DFT results

| Compound | System | Theory | ZPVE [eV] |
|---|---|---|---|
| gaseous SnH2(py) | name: dihydrido(pyridine)tin | ωB97X-D3(BJ) | 2.821 |